- CuHg2BSe4 (space group I-4), substitutional aluminum impurity at the boron site (AlB), 1 in 5: r²SCAN a-axis lattice constant 5.796 Å, unit cell dimension c 10.94 Å, doped-site bond distance d_avg, averaged over the 4 nearest neighbours 2.382 Å, ΔV/V (per-atom volumes) 2.398 %